First-principles data

1. Ti4Cu [I4/mmm]: GGA-PBEsol softest optical mode frequency at q = 0 (negative if unstable) 120.5 cm⁻¹, phonon-induced electrical resistivity parallel to the basal plane at 300 K 75.78 μΩ-cm, phonon-limited resistivity along the c axis at 300 K 102.4 μΩ-cm, EPC constant λ 0.945, electron mean free path (EMFP) at 300 K 2.061 nm
2. Sr2La2NaLiS2Se4 [Amm2]: r2SCAN+SOC average electron effective mass 0.58 m_0
3. Sn4S5 [I4/m]: LDA V/N 23.8 Å³/atom
4. SnHg2Cd2S5 [Imm2]: rev-vdW-DF2 ΔH_f -0.39 eV atom⁻¹
5. BaMgIn3 [I-4m2], biaxially strained by -0.5% in the (001) plane: r2SCAN+D3(BJ)-ATM+SOC V/N 28.8 Å³/atom
6. Ge3Si5 [R3m]: optB88-vdW (remark: doubtful: it includes the strain energy of another functional's geometry) ΔH_f 0.03 eV atom⁻¹
7. C15 Laves phase TaV2, uniaxial strain ε = -1% along [110]: HISS calculated E_g 0.00 eV [experiment: unstrained TaV2 (C-15, Fd-3m): band gap = 0 eV (a metal, no gap)]
8. LaZrTaO6 [P-31c]: GGA-PBEsol ΔH_f -3.31 eV atom⁻¹
9. Rb2TlI3 [Immm], +1.5% (001) biaxial strain, out-of-plane dimension fixed: HSE06 calculated E_g 4.21 eV
10. Ba2AgAuO4 [C2/m]: MACE-MPA-0 (machine-learned potential) Voigt–Reuss–Hill shear modulus 25.01 GPa, Young's modulus (Voigt–Reuss–Hill average) 66.81 GPa, VRH Poisson's ratio 0.335, longitudinal acoustic velocity (polycrystalline average) 3.759 km s⁻¹, polycrystalline transverse sound velocity 1.871 km s⁻¹, Debye temperature from elastic wave velocities 235.5 K
11. Ti2VMoSi4 [Pmm2]: PET-OMat-S (machine-learned potential) ΔH_f -0.39 eV atom⁻¹
12. Zn3S2Se [R3m]: GGA-PBEsol (remark: without LO-TO splitting) highest-frequency Γ mode without LO–TO splitting 332 cm⁻¹
13. D019 Sc3In: r²SCAN volumetric mass density 4.465 g/cc, avg. NN distance r_NN 3.174 Å, lattice parameter a 6.435 Å, unit-cell parameter c 5.179 Å, average nearest-neighbor distance at the 12-coordinate Sc site 3.204 Å [experiment: density = 4.38 g/cm³ (hexagonal), a = 6.421, c = 5.183 Å (D0_19)]
14. Lu4S [R-3m]: MACE-MPA-0 (machine-learned potential) softest optical mode frequency at q = 0 (negative if unstable) 29.61 cm⁻¹
15. Au2HgSiS2Se2 [Fmm2], lattice parameters set to Ag2HgSiS2Se2 values: r²SCAN avg. NN distance r_NN 2.323 Å, average nearest-neighbor distance at the 4-coordinate Au site 2.581 Å
16. Pb2GeSi7 [Imm2]: MS2 (remark: doubtful: it includes the strain energy of another functional's geometry) ΔH_f 0.29 eV atom⁻¹
17. CrB-type niobium monoboride, sheared by +3% between the [001] and [010] axes: SCAN+rVV10 density of electronic states g(E) within roughly 0.2 eV on either side of the Fermi level 0.223 states/eV per atom, ⟨v_F⟩ 6.196 10⁵ m/s, energy relative to the unstrained structure 6.224 meV/atom, shear stress 5.807 GPa
18. AuCd-type NbPt, sheared by +3.6% between the [010] and [001] axes: r²SCAN softest optical mode frequency at q = 0 (negative if unstable) 82.56 cm⁻¹
19. Pd2AgCu3 [P4/mmm]: r²SCAN (remark: without LO-TO splitting) highest-frequency Γ mode without LO–TO splitting 213 cm⁻¹
20. Pd2P4S11O [P2]: MACE-MPA-0 (machine-learned potential) V/N 22.1 Å³/atom
21. TaGaSeCl4 [C2], -3% uniaxial strain along [100], other dimensions held: HSE06 calculated E_g 2.37 eV
22. Au3C [R-3m]: MS-B86bl density of electronic states g(E) within roughly 0.4 eV on either side of the Fermi level 0.437 states/eV per atom
23. TiAuAl [F-43m]: PBEsol0 calculated E_g (direct) 1.911 eV
24. Mg2Sn4Bi3As [Cm]: GGA-PBEsol (remark: doubtful: the cell and its end members may not have kept one structure) MgSn2As2–MgSn2Bi2 mixing energy (Cmc21 endmembers as reference) 23.45 meV/atom
25. Cs2HgIBr3 [Immm]: LDA polycrystalline transverse sound velocity 1.080 km s⁻¹, Debye temperature from elastic wave velocities 106.3 K
26. MgScGa [P6_3/mmc]: PET-OMat-S (machine-learned potential) V/N 19.6 Å³/atom
27. Al2CS [I-42d]: PET-OMat-S+D3(BJ) (machine-learned potential) C44 98.45 GPa, VRH Poisson's ratio 0.256, longitudinal acoustic velocity (polycrystalline average) 8.804 km s⁻¹, polycrystalline transverse sound velocity 5.045 km s⁻¹, Debye temperature from elastic wave velocities 675.3 K
28. Ba2VO4 [I4/mmm], +3% biaxial strain in the (100) plane: GGA-PBEsol (remark: without LO-TO splitting) highest-frequency Γ mode without LO–TO splitting 493 cm⁻¹
29. PoSe2 [C2/m]: rVV10 (remark: doubtful: it relaxed to a cell whose proportions differ from the given one's by over 8%; without LO-TO splitting) highest-frequency Γ mode without LO–TO splitting 156 cm⁻¹
30. nickel thiogallate [C2/m], uniaxial strain ε = -4.5% along [010]: rVV10 lattice parameter a 6.436 Å, lattice parameter b 3.506 Å, unit-cell parameter c 12.17 Å, volumetric mass density 3.946 g/cc, avg. NN distance r_NN 2.295 Å, minimum first-shell distance around S 2.247 Å
31. ZrMo2Se8 [C2/m]: HSE06+D3(BJ) softest optical mode frequency at q = 0 (negative if unstable) -94.46 cm⁻¹
32. Sr2Ca4TeSe5 [C2], sheared by +1.12% between the [100] and [010] axes: HSE06 calculated E_g 2.82 eV